Q: What does r²SCAN give for a (100)-oriented film of intermetallic CrRh8 (about 8 Å thick ({110} on the underlying cubic axes), with Au for the outermost Rh) (remark: doubtful)?
A: The magnetization M is 0.06 μB/atom.

Q: What does r²SCAN give for Mo12Co3Ir (Fm-3)?
A: The magnetization M is 0.43 μB/atom.

Task: estimate the DFT-LDA result for the cubic intermetallic Sc2IrCo(110) surface (Fm-3m, No. 225) (11.1 Å film).
Answer: magnetization M 0.00 μB/atom

Task: estimate the GGA-PBEsol result for the (001) surface plane of cubic SrReF6 (strontium rhenium fluoride) (Fm-3m, No. 225) (13.0 Å film).
Answer: magnetization M 0.38 μB/atom

Task: estimate the r²SCAN result for the (110) surface of Co4Ga3Ge (P4/mmm) (10.0 Å film) (remark: doubtful).
Answer: magnetization M 0.29 μB/atom

Task: estimate the GGA-PBEsol result for a (100)-oriented film of intermetallic RuIr2Co (about 8 Å thick ({110} on the underlying tetragonal axes), with Pt for the outermost Ru) (remark: doubtful).
Answer: magnetization M 0.04 μB/atom

Task: estimate the GGA-PBEsol result for orthorhombic LaCrSe3 (lanthanum chromium selenide) (Pnma, No. 62).
Answer: magnetization M 0.60 μB/atom

Task: estimate the HSE12s result for the (110) surface of NdCrO4 (I41/amd) (5.1 Å film).
Answer: magnetization M 0.67 μB/atom

Q: What does GGA-PBEsol give for monoclinic intermetallic GdLuNi4Al10 (C2/m, No. 12)?
A: The magnetization M is 0.44 μB/atom.

Task: estimate the TM result for a (11-20)-oriented film of intermetallic IrCo2Ni (about 8 Å thick).
Answer: magnetization M 1.22 μB/atom

Task: estimate the GGA-PBEsol result for the cubic intermetallic TaMn(110) surface (Pm-3m, No. 221) (6.4 Å film).
Answer: magnetization M 0.38 μB/atom

Task: estimate the PBEsol+SOC result for the delafossite SmCuO2(11-20) surface (3.6 Å film).
Answer: magnetization M 1.24 μB/atom

Q: What does HSE03 give for the (100) surface of PtNi4Cu4 (I4/mmm) (7.6 Å film) (remark: doubtful)?
A: The magnetization M is 0.45 μB/atom.

Task: estimate the GGA-PBEsol result for NaNpCO5 (Pmn21).
Answer: magnetization M 0.25 μB/atom

Q: What does BEEF-vdW give for tetragonal LaCoNiP2 (lanthanum cobalt nickel phosphide) (I-4m2, No. 119)?
A: The magnetization M is 0.26 μB/atom.

Task: estimate the SCAN+rVV10 result for tetragonal MgMnTe2 (magnesium manganese telluride) (P-4m2, No. 115) (remark: not the ground state).
Answer: magnetization M 1.25 μB/atom

Q: What does HSEsol give for a (101) film of GdCo2B2 (about 10 Å thick, with Pt for the outermost Co)?
A: The magnetization M is 1.56 μB/atom.

Q: What does DFT-LDA give for NpFe2Ge2 (I4/mmm)?
A: The magnetization M is 0.57 μB/atom.

Q: What does r²SCAN give for the tetragonal intermetallic MnPd4Al5(110) surface (P4/mmm, No. 123) (4.3 Å film)?
A: The magnetization M is 0.42 μB/atom.

Task: estimate the r²SCAN result for the (11-20) surface of La2FePdO6 (R-3) (11.3 Å film) (remark: not the ground state).
Answer: magnetization M 0.40 μB/atom

Task: estimate the SOGGA result for the (100) surface of Ni3Fe (P4/nmm) (6.1 Å film).
Answer: magnetization M 1.22 μB/atom

Q: What does MVS give for CoTeBr (Pmmn)?
A: The magnetization M is 0.06 μB/atom.

Task: estimate the HSE result for the hexagonal intermetallic Ni5Al(10-10) surface (P-62m, No. 189) (3.7 Å film).
Answer: magnetization M 0.68 μB/atom

Task: estimate the LDA (VWN) result for the (0001) surface plane of trigonal Li2NiO2 (lithium nickel oxide) (P-3m1, No. 164) (14.8 Å film).
Answer: magnetization M 0.40 μB/atom